DFT results

## the reaction SiICH3* → SiCH3* + I* on Si-terminated tetragonal MoSi2(112)
rev-vdW-DF2 results
remark: the saddle is mainly another motion than the bond's breaking
silicon-iodine distance in the activated complex (bond being broken): 2.62 Å
TS imaginary mode frequency with a frozen slab (absolute value): 13 cm⁻¹
q_ads(TS), net Bader charge: -0.10 e
ΔE_ZPE‡ for the forward reaction: -0.01 eV

## SiI2* → SiI* + I* on Si-terminated C54-TiSi2(111) (17.6 preadsorbed Si/nm²), periodic surface cell of 1.36 square nanometres
rev-vdW-DF2 results
remark: the layer has a lower arrangement that the search missed; the surface itself rearranges; the layer rearranges into a lower form than its reference; the search may have missed a lower arrangement of the layer
silicon-iodine distance in the activated complex (bond being broken): 3.25 Å
TS imaginary mode frequency with a frozen slab (absolute value): 114 cm⁻¹
q_ads(TS), net Bader charge: -0.42 e
ΔE_ZPE‡ for the forward reaction: -0.02 eV